Simulation summary

compound; system; functional; remark; result
decomposition of adsorbed BH2OH to adsorbed BH2 and adsorbed OH on the Mo(110) surface; -; harmonic transition-state theory on optB88-vdW//rev-vdW-DF2; the same calculation in rev-vdW-DF2 missed its lab check on barriers; "log10 of the forward rate constant in s⁻¹ (200 °C) 6.6; log10 of the forward rate constant in s⁻¹ (300 °C) 7.8; log10 of the forward rate constant in s⁻¹ (400 °C) 8.7; log10 of the backward rate constant in s⁻¹ (300 °C, per site at unit coverages) 4.2; log10 of the reaction probability per collision from the gas (300 °C) 0.0"
the reaction SiCl2CH3* → SiClCH3* + Cl* on Si-terminated NbSi2(10-12); -; harmonic transition-state theory on optB88-vdW//rev-vdW-DF2; the same calculation in rev-vdW-DF2 missed its lab check on barriers; "log10 of the forward rate constant in s⁻¹ (200 °C) 9.8; log10 of the forward rate constant in s⁻¹ (300 °C) 10.3; log10 of the forward rate constant in s⁻¹ (400 °C) 10.6; log10 of the backward rate constant in s⁻¹ (300 °C, per site at unit coverages) 7.7"
dissociation of cyclic CH(SiH2)CHCHCHCH* into (Cp)* + SiH2* on Si-terminated CoSi2(111); -; harmonic transition-state theory on rev-vdW-DF2; this method missed its lab check on barriers; "log10 of the forward rate constant in s⁻¹ (200 °C) 10.1; log10 of the forward rate constant in s⁻¹ (300 °C) 10.6; log10 of the forward rate constant in s⁻¹ (400 °C) 10.9; log10 of the backward rate constant in s⁻¹ (300 °C, per site at unit coverages) 8.6"
reaction AlCpCl2* → AlCl2* + (Cp)* on Al-terminated Al3Ti(110); -; harmonic transition-state theory on rev-vdW-DF2; "this method missed its lab check on barriers; the saddle has no imaginary mode on a rigid slab"; "log10 of the forward rate constant in s⁻¹ (200 °C) 7.4; log10 of the forward rate constant in s⁻¹ (300 °C) 8.4; log10 of the forward rate constant in s⁻¹ (400 °C) 9.1; log10 of the backward rate constant in s⁻¹ (300 °C, per site at unit coverages) 9.5; log10 of the reaction probability per collision from the gas (300 °C) 0.0"
dissociation of adsorbed CCHO into adsorbed CCO and H on Ir(211); -; harmonic transition-state theory on rev-vdW-DF2; this method missed its lab check on barriers; "log10 of the forward rate constant in s⁻¹ (200 °C) 7.5; log10 of the forward rate constant in s⁻¹ (300 °C) 8.7; log10 of the forward rate constant in s⁻¹ (400 °C) 9.5; log10 of the backward rate constant in s⁻¹ (300 °C, per site at unit coverages) 5.2"
*RuOF → *RuO + *F on Ru(0001) predosed with nitrogen to 5.9 atoms nm⁻²; cell cross-section 1.02 nm^2; harmonic transition-state theory on rev-vdW-DF2; "this method missed its lab check on clean surfaces' barriers; the barrier may be too high, as the path starts above the reactants' lowest state"; "log10 of the forward rate constant in s⁻¹ (200 °C) 1.2; log10 of the forward rate constant in s⁻¹ (300 °C) 3.1; log10 of the forward rate constant in s⁻¹ (400 °C) 4.4; log10 of the backward rate constant in s⁻¹ (300 °C, per site at unit coverages) 1.4"
bond-breaking step RhCl2* → RhCl* + chlorine adatom on rhodium (211) with a preadsorbed CO density of 5.6 nm⁻²; cell cross-section 1.07 nm^2; harmonic transition-state theory on RPBE//rev-vdW-DF2; -; "log10 of the forward rate constant in s⁻¹ (200 °C) 7.0; log10 of the forward rate constant in s⁻¹ (300 °C) 8.0; log10 of the forward rate constant in s⁻¹ (400 °C) 8.7; log10 of the backward rate constant in s⁻¹ (300 °C, per site at unit coverages) 9.4"
reaction Ti(N(CH3)2)2Cl2* + H* → Ti(N(CH3)2)Cl2* + HN(CH3)2* on N/Ti-terminated TiN(100); -; harmonic transition-state theory on rev-vdW-DF2; "this method missed its lab check on barriers; the saddle is only one stage's, and another may be higher; DFT didn't follow the whole path"; "log10 of the forward rate constant in s⁻¹ (200 °C, per site at unit coverages) -0.7; log10 of the forward rate constant in s⁻¹ (300 °C, per site at unit coverages) 1.8; log10 of the forward rate constant in s⁻¹ (400 °C, per site at unit coverages) 3.6; log10 of the backward rate constant in s⁻¹ (300 °C, per site at unit coverages) 5.1"
Mo(HCl)(NH2)* dissociation to Mo(NH2)* + HCl* on β-Mo2N(001) (Mo/N termination); -; harmonic transition-state theory on r²SCAN+rVV10//rev-vdW-DF2; "the same calculation in rev-vdW-DF2 missed its lab check on barriers; only an estimate, as no saddle converged; further bonds break past the saddle"; "log10 of the forward rate constant in s⁻¹ (200 °C) 8.5; log10 of the forward rate constant in s⁻¹ (300 °C) 9.4; log10 of the forward rate constant in s⁻¹ (400 °C) 10.0; log10 of the backward rate constant in s⁻¹ (300 °C, per site at unit coverages) 9.0"
surface reaction Al(CH3CH(CH3)O)(CH3)2(ads) → Al(CH3)2(ads) + CH3CH(CH3)O(ads) on Al-terminated γ-TiAl(110); -; harmonic transition-state theory on r²SCAN+rVV10//rev-vdW-DF2; "the same calculation in rev-vdW-DF2 missed its lab check on barriers; the slab's lower magnetic state isn't used"; "log10 of the forward rate constant in s⁻¹ (200 °C) 3.8; log10 of the forward rate constant in s⁻¹ (300 °C) 5.5; log10 of the forward rate constant in s⁻¹ (400 °C) 6.7; log10 of the backward rate constant in s⁻¹ (300 °C, per site at unit coverages) 9.1; log10 of the reaction probability per collision from the gas (300 °C) 0.0"
elementary step TiCl* → Ti* + Cl* on the Si-terminated (111) surface of C54-TiSi2; -; harmonic transition-state theory on rev-vdW-DF2; this method missed its lab check on barriers; "log10 of the forward rate constant in s⁻¹ (200 °C) -1.1; log10 of the forward rate constant in s⁻¹ (300 °C) 1.2; log10 of the forward rate constant in s⁻¹ (400 °C) 2.9; log10 of the backward rate constant in s⁻¹ (300 °C, per site at unit coverages) 11.5"
the reaction CH2C(CH)CH* → CHC(CH)CH* + H* on Si-terminated hexagonal MoSi2(10-11); -; harmonic transition-state theory on optB88-vdW//rev-vdW-DF2; "the same calculation in rev-vdW-DF2 missed its lab check on barriers; a much lower path may exist"; "log10 of the forward rate constant in s⁻¹ (200 °C) 2.7; log10 of the forward rate constant in s⁻¹ (300 °C) 4.5; log10 of the forward rate constant in s⁻¹ (400 °C) 5.8; log10 of the backward rate constant in s⁻¹ (300 °C, per site at unit coverages) 5.0"
reaction Al(C2H5)2(dmap)* → Al(C2H5)(dmap)* + C2H5* on Al-terminated θ-CuAl2(001); dmap: 1-dimethylamino-2-propoxide; harmonic transition-state theory on r²SCAN+rVV10//rev-vdW-DF2; "the same calculation in rev-vdW-DF2 missed its lab check on barriers; the barrier may be far too high, as the path may not begin at the reactant's lowest pose"; "log10 of the forward rate constant in s⁻¹ (200 °C) 1.5; log10 of the forward rate constant in s⁻¹ (300 °C) 3.5; log10 of the forward rate constant in s⁻¹ (400 °C) 5.0; log10 of the backward rate constant in s⁻¹ (300 °C, per site at unit coverages) 2.3; log10 of the reaction probability per collision from the gas (300 °C) 0.0"
dissociation of adsorbed CH3OH into adsorbed CH2OH and H on Ni(111); -; harmonic transition-state theory on optB88-vdW//rev-vdW-DF2; the same calculation in rev-vdW-DF2 missed its lab check on barriers; "log10 of the forward rate constant in s⁻¹ (200 °C) 4.6; log10 of the forward rate constant in s⁻¹ (300 °C) 6.0; log10 of the forward rate constant in s⁻¹ (400 °C) 7.0; log10 of the backward rate constant in s⁻¹ (300 °C, per site at unit coverages) 7.5; log10 of the reaction probability per collision from the gas (300 °C) -4.8"
the reaction NH2* → NH* + H* on Al/Ni-terminated NiAl(110); -; harmonic transition-state theory on rev-vdW-DF2; this method missed its lab check on barriers; "log10 of the forward rate constant in s⁻¹ (200 °C) 4.6; log10 of the forward rate constant in s⁻¹ (300 °C) 6.1; log10 of the forward rate constant in s⁻¹ (400 °C) 7.1; log10 of the backward rate constant in s⁻¹ (300 °C, per site at unit coverages) 3.6"
reaction Ta((CH3)3CN)(N(CH3)2)(NH3)* → Ta((CH3)3CN)(HN(CH3)2)(NH2)* on N-terminated ε-TaN(10-11); -; harmonic transition-state theory on RPBE//rev-vdW-DF2; -; "log10 of the forward rate constant in s⁻¹ (200 °C) -1.2; log10 of the forward rate constant in s⁻¹ (300 °C) 1.3; log10 of the forward rate constant in s⁻¹ (400 °C) 3.0; log10 of the backward rate constant in s⁻¹ (300 °C) -0.7"
the reaction CH* → C* + H* on Co(0001); -; harmonic transition-state theory on r²SCAN+rVV10//rev-vdW-DF2; the same calculation in rev-vdW-DF2 missed its lab check on barriers; "log10 of the forward rate constant in s⁻¹ (200 °C) 1.3; log10 of the forward rate constant in s⁻¹ (300 °C) 3.4; log10 of the forward rate constant in s⁻¹ (400 °C) 4.9; log10 of the backward rate constant in s⁻¹ (300 °C, per site at unit coverages) 6.4"
reaction Al(CH3CH(CH2)CH3)3Cl* + ScCp2* → Sc(CH3CH(CH2)CH3)Cp2* + Al(CH3CH(CH2)CH3)2Cl* on Al/Sc-terminated Al3Sc(111); -; harmonic transition-state theory on optB88-vdW//rev-vdW-DF2; the same calculation in rev-vdW-DF2 missed its lab check on barriers; "log10 of the forward rate constant in s⁻¹ (200 °C, per site at unit coverages) -3.0; log10 of the forward rate constant in s⁻¹ (300 °C, per site at unit coverages) -0.5; log10 of the forward rate constant in s⁻¹ (400 °C, per site at unit coverages) 1.4"
the reaction BHBr2* → BHBr* + Br* on W(110); -; harmonic transition-state theory on RPBE//rev-vdW-DF2; -; "log10 of the forward rate constant in s⁻¹ (200 °C) 11.8; log10 of the forward rate constant in s⁻¹ (300 °C) 11.9; log10 of the forward rate constant in s⁻¹ (400 °C) 12.1; log10 of the backward rate constant in s⁻¹ (300 °C, per site at unit coverages) 1.9; log10 of the reaction probability per collision from the gas (300 °C) 0.0"
decomposition SiH2Cl2* → SiH2Cl* + Cl* over Si-terminated PtSi(011), indexed with b < a < c; -; harmonic transition-state theory on rev-vdW-DF2; this method missed its lab check on barriers; "log10 of the forward rate constant in s⁻¹ (200 °C) 7.9; log10 of the forward rate constant in s⁻¹ (300 °C) 8.7; log10 of the forward rate constant in s⁻¹ (400 °C) 9.2; log10 of the backward rate constant in s⁻¹ (300 °C, per site at unit coverages) -2.6; log10 of the reaction probability per collision from the gas (300 °C) -4.2"
NiSi(010) surface step SiHF3(ad) → SiF3(ad) + H(ad) (Ni/Si-terminated, cell edges b < a < c); -; harmonic transition-state theory on optB88-vdW//rev-vdW-DF2; the same calculation in rev-vdW-DF2 missed its lab check on barriers; "log10 of the forward rate constant in s⁻¹ (200 °C) 13.0; log10 of the forward rate constant in s⁻¹ (300 °C) 13.0; log10 of the forward rate constant in s⁻¹ (400 °C) 13.0; log10 of the backward rate constant in s⁻¹ (300 °C, per site at unit coverages) 6.7; log10 of the reaction probability per collision from the gas (300 °C) -0.2"
reaction NO* → N* + O* on Sc/Si-terminated ScSi(010) (axes c < a < b); -; harmonic transition-state theory on rev-vdW-DF2; this method missed its lab check on barriers; "log10 of the forward rate constant in s⁻¹ (200 °C) 12.9; log10 of the forward rate constant in s⁻¹ (300 °C) 12.9; log10 of the forward rate constant in s⁻¹ (400 °C) 12.9"
reaction cyclo[CH2CH2CH2CHCHCH]* → chd* + H* on Al-terminated RuAl(100); chd: 1,3-cyclohexadiene; harmonic transition-state theory on r²SCAN+rVV10//rev-vdW-DF2; the same calculation in rev-vdW-DF2 missed its lab check on barriers; "log10 of the forward rate constant in s⁻¹ (200 °C) 1.2; log10 of the forward rate constant in s⁻¹ (300 °C) 3.2; log10 of the forward rate constant in s⁻¹ (400 °C) 4.7; log10 of the backward rate constant in s⁻¹ (300 °C, per site at unit coverages) 5.5"
reaction Co(EtCp)* → Co* + (EtCp)* on Al/Co-terminated CoAl(110); -; harmonic transition-state theory on optB88-vdW//rev-vdW-DF2; "the same calculation in rev-vdW-DF2 missed its lab check on barriers; DFT didn't follow the whole path"; "log10 of the forward rate constant in s⁻¹ (200 °C) -3.0; log10 of the forward rate constant in s⁻¹ (300 °C) -0.3; log10 of the forward rate constant in s⁻¹ (400 °C) 1.5"
the reaction Ru(cyclo[CH2CHCHCHCHCH])(C6H6)* → Ru(C6H6)* + cyclo[CH2CHCHCHCHCH]* on Ru/Si-terminated CsCl-type RuSi(110); -; harmonic transition-state theory on optB88-vdW//rev-vdW-DF2; the same calculation in rev-vdW-DF2 missed its lab check on barriers; "log10 of the forward rate constant in s⁻¹ (200 °C) 4.7; log10 of the forward rate constant in s⁻¹ (300 °C) 6.4; log10 of the forward rate constant in s⁻¹ (400 °C) 7.6; log10 of the backward rate constant in s⁻¹ (300 °C, per site at unit coverages) -5.8"
dissociation of adsorbed SiI(CH3)3 into adsorbed Si(CH3)3 and I on Cu(111); -; harmonic transition-state theory on r²SCAN+rVV10//rev-vdW-DF2; the same calculation in rev-vdW-DF2 missed its lab check on barriers; "log10 of the forward rate constant in s⁻¹ (200 °C) 5.5; log10 of the forward rate constant in s⁻¹ (300 °C) 6.7; log10 of the forward rate constant in s⁻¹ (400 °C) 7.5; log10 of the backward rate constant in s⁻¹ (300 °C, per site at unit coverages) -1.6; log10 of the reaction probability per collision from the gas (300 °C) -2.4"
*C2H6 → *C2H5 + *H on Al3Ta(110) (Al-terminated); -; harmonic transition-state theory on RPBE//rev-vdW-DF2; -; "log10 of the forward rate constant in s⁻¹ (200 °C) -6.4; log10 of the forward rate constant in s⁻¹ (300 °C) -3.3; log10 of the forward rate constant in s⁻¹ (400 °C) -1.1; log10 of the backward rate constant in s⁻¹ (300 °C, per site at unit coverages) 3.4; log10 of the reaction probability per collision from the gas (300 °C) -18.0"
dissociation of adsorbed SiF into adsorbed F and Si on the Co/Si-terminated CoSi(100) surface; -; harmonic transition-state theory on optB88-vdW//rev-vdW-DF2; the same calculation in rev-vdW-DF2 missed its lab check on barriers; "log10 of the forward rate constant in s⁻¹ (200 °C) 5.9; log10 of the forward rate constant in s⁻¹ (300 °C) 7.1; log10 of the forward rate constant in s⁻¹ (400 °C) 8.0; log10 of the backward rate constant in s⁻¹ (300 °C, per site at unit coverages) 7.4"
the reaction SiH3N(C(CH3)(NCH3))(CH3)* → SiH2N(C(CH3)(NCH3))(CH3)* + H* on Ni-terminated δ-Ni2Si(100) (axes b < a < c); -; harmonic transition-state theory on RPBE//rev-vdW-DF2; it probably has a faster way to split; "log10 of the forward rate constant in s⁻¹ (200 °C) 12.2; log10 of the forward rate constant in s⁻¹ (300 °C) 12.3; log10 of the forward rate constant in s⁻¹ (400 °C) 12.4; log10 of the backward rate constant in s⁻¹ (300 °C, per site at unit coverages) 13.1; log10 of the reaction probability per collision from the gas (300 °C) 0.0"
scission of chemisorbed Ir(PF3) into adsorbed Ir and adsorbed PF3 on Al/Ir-terminated IrAl(110); -; harmonic transition-state theory on RPBE//rev-vdW-DF2; no saddle, as the path falls straight to the products; "log10 of the forward rate constant in s⁻¹ (200 °C) -0.8; log10 of the forward rate constant in s⁻¹ (300 °C) 1.5; log10 of the forward rate constant in s⁻¹ (400 °C) 3.1; log10 of the backward rate constant in s⁻¹ (300 °C, per site at unit coverages) 2.8"